DFT results

formula, system, method, nearest-neighbor Sn-Te distance (charge state +2) [Å], displacement of Sn from the lattice site in charge state +2 [Å], nearest-neighbor Sn-Te distance (charge state +1) [Å], displacement of Sn from the lattice site in charge state +1 [Å]
cubic CdTe, Sn on the Cd site, DD-RSH-CAM, 2.78, 0.01, 2.87, 0.03